Simulation summary

- MgNb₂Ti (P4/mmm, tetragonal): HISS+SOC min. optical phonon freq. at Γ (imag. as negative) 94.77 cm^-1
- IrLa₆O₁₂ (R3̄, rhombohedral), +2.4% uniaxial strain along [0001]: DFT-r2SCAN min. optical phonon freq. at Γ (imag. as negative) 83.88 cm^-1
- TlSnCl₃ (thallium tin trichloride) (R3̄, rhombohedral): r2SCAN+rVV10 min. optical phonon freq. at Γ (imag. as negative) 34.94 cm^-1
- Be₂Cd₂S₃Se (Amm2, orthorhombic): DFT-r2SCAN min. optical phonon freq. at Γ (imag. as negative) 48.48 cm^-1, ⟨ε_∞⟩ 5.555, orientationally averaged refractive index in the long-wavelength limit 2.357
- CMoNNb (R3m, rhombohedral), at 10 GPa: DFT-PBEsol min. optical phonon freq. at Γ (imag. as negative) 166.1 cm^-1
- CaN₂Pb (I4̄2d, tetragonal): DFT-r2SCAN min. optical phonon freq. at Γ (imag. as negative) 124.7 cm^-1
- ReB₂ (rhenium diboride) (R3̄m, rhombohedral), +0.8% biaxial strain in the (10-10) plane: DFT-PBEsol min. optical phonon freq. at Γ (imag. as negative) 84.53 cm^-1
- CrNa₂Te₄Ti (P2/m, monoclinic): DFT-PBEsol min. optical phonon freq. at Γ (imag. as negative) 41.11 cm^-1
- MgNi₂Zr (Fm3̄m, cubic), +1.5% shear strain between [001] and [110]: DFT-PBEsol min. optical phonon freq. at Γ (imag. as negative) 113.7 cm^-1
- C₅GeSi₆ (P31m, trigonal), +4.5% shear strain between [1-100] and [0001]: DFT-PBEsol min. optical phonon freq. at Γ (imag. as negative) 175.2 cm^-1
- As₂BaHf (P6₃/mmc, hexagonal): DFT-r2SCAN min. optical phonon freq. at Γ (imag. as negative) 47.34 cm^-1
- Ag₂CuSiTe₄ (I4̄2m, tetragonal): MACE-MPA-0 (machine-learned potential) min. optical phonon freq. at Γ (imag. as negative) 44.24 cm^-1
- AsCl₅Rb₂ (I4mm, tetragonal): MACE-MPA-0 (machine-learned potential) min. optical phonon freq. at Γ (imag. as negative) 33.69 cm^-1
- Cs2MgGeCl6 (Fm-3m), on the lattice of Cs2CdGeCl6: PET-MAD-S 1.6 (machine-learned potential) min. optical phonon freq. at Γ (imag. as negative) 37.18 cm^-1
- GaSeF (C2/m): r2SCAN+D3(BJ) (remark: doubtful) min. optical phonon freq. at Γ (imag. as negative) 35.57 cm^-1
- Pb4P2IBr (P2/m): DFT-r2SCAN min. optical phonon freq. at Γ (imag. as negative) 27.89 cm^-1